Simulation summary

Within rVV10, Sn2O3 (#12) is found to have an a of 14.54 Å, a cell parameter along the b axis of 3.282 Å and a unit-cell parameter c of 7.757 Å.
LaCuIn2 (#63) was studied in HISS, where its calculated E_g equals 0.00 eV.
Within r²SCAN, WRuB4 (#187) is found to have a ΔH_f of -0.31 eV per atom.
Within GGA-PBEsol, a neutral Ir vacancy defect (Vac_Ir) in IrPt3 (#221) (Ir-rich environment, 32 atoms per supercell) is found to have a formation energy of 0.78 eV.
Within MS-PBEl, Y2AuZn (#123) is found to have an average DOS within approximately ±0.4 eV of the Fermi level of 0.639 states/eV per atom.
The (11-20) surface of GaBNP (P3m1) (9.5 Å film) was studied in GGA-PBEsol, where its calculated E_g equals 1.15 eV.
Within BLYP, the (311) surface of PtGe2 (Fm-3m) (9.0 Å film) is found to have a WF of 4.36 eV.
MgRh2Si (Cmcm) was studied in GGA-PBEsol, where its average DOS within approximately ±0.2 eV of the Fermi level equals 0.498 states/eV per atom, its Hill shear modulus equals 72.22 GPa, its Young's modulus E in the Hill approximation equals 187.5 GPa, its Voigt-Reuss-Hill Poisson ratio ν_VRH equals 0.298, its polycrystalline longitudinal elastic wave velocity v_l equals 5.747 km/s and its polycrystalline shear wave velocity equals 3.081 km/s.
Within r2SCAN+rVV10, a Pd atom occupying a Pt lattice site (Pd_Pt) (next to 4 Mn, 6 Ni and 2 Pt) in MnFePt2Ni4 (#25) (1 out of 8) is found to have an average DOS within approximately ±0.4 eV of the Fermi level of 0.499 states/eV per atom, a spin polarization around the Fermi energy of -36.59 %, a total spin magnetic moment of the cell of 42.83 μ_B and a largest atomic spin magnetic moment of 3.923 μ_B.
Within r2SCAN+SOC, a neutral Sb vacancy defect (Vac_Sb) in Rh2PdSb (#139) (32-atom simulation cell) is found to have an average DOS within approximately ±0.4 eV of the Fermi level of 1.048 states/eV per atom.
Within GGA-PBEsol, Zr5AgIn4 (#123) is found to have an atomic volume of 20.8 Å³/atom.
The (11-20) surface plane of KBiSSe (#160) (8.3 Å slab) was studied in WC, where its conduction band minimum below the vacuum level equals 2.53 eV.